Calculated properties

adsorbate-free zinc-blende ZnS(110) surface, etch step *Zn + *SH + HBr(g) → *Zn-Br + H2S(g) (HBr turning SH into H2S; once the site has reacted with 1 HBr), A = 1.22 nm² per surface cell / r²SCAN+rVV10 / ZPE correction to the adsorption energy before reaction 0.01 eV / zero-point vibrational energy correction to the overall reaction energy, separated reactants to separated products 0.00 eV
adsorbate-free GaAs(110), reaction Ga(C2H5)3(g) → Ga(C2H5)2* + C2H5* (dissociative adsorption; Ga(C2H5)2 goes to the As atom and C2H5 to the Ga atom) at two bonded surface atoms (bare Ga and bare As), lateral cell area of 1.35 nm² / r²SCAN+rVV10 / ZPE correction to the adsorption energy of the unreacted adsorbed state 0.00 eV / difference in zero-point energy between the product and the separated reactants (product minus reactants) 0.01 eV
otherwise H-covered Ge(110), reaction InCl3(g) → InCl2* + Cl* (dissociative adsorption) at two bonded surface atoms (bare Ge and bare Ge), 1.36 nm² cell / r²SCAN+rVV10 / ZPE correction to the adsorption energy of the unreacted adsorbed state 0.00 eV / difference in zero-point energy between the product and the separated reactants (product minus reactants) 0.03 eV
bare hex-La2O3(0001), etch step Br2(g) → Br and Br, at the surface (Br2 breaking its Br-Br bond), 1.20 nm² slab model / r²SCAN+rVV10 / zero-point energy correction to the adsorption energy prior to reaction 0.02 eV / ΔE_ZPE for forming the product from the separated reactants 0.03 eV
α-cristobalite SiO2(101) surface with a single-silanol density of 4.9 nm⁻², reaction O-SiMe(OMe)2* + O3 → O-Si(OMe)2(OOOMe)* (oxidant's insertion; following O-H* + SiMe(OMe)3 → O-SiMe(OMe)2* + MeOH; the grafted Si is bonded to one O of the surface), lateral cell area of 1.63 nm² / r²SCAN+rVV10 / ZPE correction to the adsorption energy of the unreacted adsorbed state 0.03 eV
bare β-Si3N4(0001), reaction SiH2(NEt2)2 → SiH2(NEt2)* + NEt2* (dissociative adsorption), lateral cell size 1.50 nm² / r²SCAN+rVV10 (remark: that state lies past the path's highest saddle) / ZPE correction to the pre-reaction adsorption energy 0.06 eV
OH/H-terminated AlN(10-10) (one OH per surface Al, one H per surface N), reaction O-H* + TiCl4 → O-TiCl3* + HCl (first ligand exchange), lateral cell size 0.93 nm² / r²SCAN+rVV10 / ZPE correction to the pre-reaction adsorption energy 0.04 eV
OH-covered a-InGaZnO4 with 6.9 OH sites per nm², reaction O-H* + SnMe(NMe2)3 → O-SnMe(NMe2)2* + HNMe2 (first ligand exchange), lateral cell size 1.16 nm² / r²SCAN+rVV10 (remark: one patch of a glass that a learned potential made) / ZPE correction to the pre-reaction adsorption energy 0.03 eV / change in zero-point energy from isolated reactants to isolated products 0.01 eV
adsorbate-free GaN(10-10), reaction Ga(CH3)3(g) → Ga(CH3)2* + CH3* (dissociative adsorption; Ga(CH3)2 goes to the N atom and CH3 to the Sc atom) at two bonded surface atoms (bare Sc and bare N), lateral cell area of 1.32 nm² / r²SCAN+rVV10 / ZPE correction to the adsorption energy of the unreacted adsorbed state 0.05 eV
clean InAs(001)(2×4)-β2, reaction H2S(g) → SH* + H* (dissociative adsorption) at the two atoms of one dimer (bare As and bare As), for a top dimer in a 2.96 nm² periodic cell / r²SCAN+rVV10 / ZPE correction to the adsorption energy of the unreacted adsorbed state 0.06 eV / difference in zero-point energy between the product and the separated reactants (product minus reactants) 0.05 eV
adsorbate-free In0.25Ga0.75N(10-10), reaction Ga(CH3)3(g) → Ga(CH3)2* + CH3* (dissociative adsorption; Ga(CH3)2 goes to the N atom and CH3 to the Ga atom) at two bonded surface atoms (bare Ga and bare N), lateral cell area of 1.39 nm² / r²SCAN+rVV10 (remark: one random arrangement of the alloy) / ZPE correction to the adsorption energy of the unreacted adsorbed state 0.04 eV / difference in zero-point energy between the product and the separated reactants (product minus reactants) 0.06 eV
fluorinated w-ZnO(10-10) (11.9 F/nm²), ligand transfer F* + CF3COOH → CF3COO* + HF, which hands CF3COO to a top Zn atom (originally bonded to 4 F and 1 O), A = 1.34 nm² per surface cell / r²SCAN+rVV10 (remark: the surface is metastable, as it has a lower form) / ZPE correction to the adsorption energy before reaction 0.05 eV
clean (110) facet of InP, etch step *In + *PH2 + HF(g) → *In-F + PH3(g) (HF turning PH2 into PH3; once the site has reacted with 2 HF), 1.47 nm² slab model / r²SCAN+rVV10 / zero-point energy correction to the adsorption energy prior to reaction 0.09 eV / zero-point contribution to ΔE_rxn from separated reactants to separated products -0.05 eV
five-coordinate site of α-AlF3(01-12), ligand transfer F* + Hacac → acac* + HF, which hands acac to a top Al atom (originally bonded to 5 F), A = 1.92 nm² per surface cell / r²SCAN+rVV10 / ZPE correction to the adsorption energy before reaction 0.04 eV / zero-point vibrational energy correction to the overall reaction energy, separated reactants to separated products -0.09 eV
Si0.5Ge0.5(100) (2×1) reconstruction with one Cl on each atom of the dimers, etch step (*Si)2SiCl2 + Cl(g) → (*Si)SiCl3 + *Si• (Cl• breaking the Si-Si back bond; once the site has reacted with 1 Cl2), before the step the site Si has bonds of 2.04 and 2.06 (to Cl) and 2.33 and 2.34 Å (to Si), 1.22 nm² slab cell / r²SCAN+rVV10 (remark: includes the strain of a crowded layer; one random arrangement of the alloy; without the halogen atom's spin-orbit coupling) / ZPE correction to the adsorption energy before reaction 0.02 eV
hydroxylated anatase-phase TiO2 (001), terminal OH site density 4.7 per nm², reaction OH* + HCOOH → O2CH* + H2O (surface group's replacement), lateral cell area of 1.28 nm² / r²SCAN+rVV10 / ZPE correction to the adsorption energy of the unreacted adsorbed state 0.04 eV / zero-point vibrational energy (ZPVE) correction to the reaction energy between separated reactants and separated products -0.04 eV
clean (110) facet of In0.5Ga0.5As, etch step *InF + HF(g) → *InF-F + H (on 1 As) (HF splitting its H-F bond; once the site has reacted with 1 HF), 1.46 nm² slab model / r²SCAN+rVV10 (remark: the alloy is an ordered stand-in) / zero-point energy correction to the adsorption energy prior to reaction 0.04 eV
β-ZrF4(-111), ligand transfer F* + HCOOH → HCOO* + HF, which hands HCOO to a top Zr atom (originally bonded to 6 F), 1.80 nm² cell / r²SCAN+rVV10 / ZPE correction to the adsorption energy before reaction 0.08 eV
otherwise adsorbate-free InN(11-20) surface, reaction NH3(g) + H* → NH2* + H2(g) (exchange with a surface group; the molecule's H atom bonds to the surface group's H atom, and the rest of the molecule stays on the surface) at a surface In atom, lateral cell area of 1.40 nm² / r²SCAN+rVV10 / ZPE correction to the adsorption energy of the unreacted adsorbed state 0.12 eV / zero-point vibrational energy (ZPVE) correction to the reaction energy between separated reactants and separated products -0.15 eV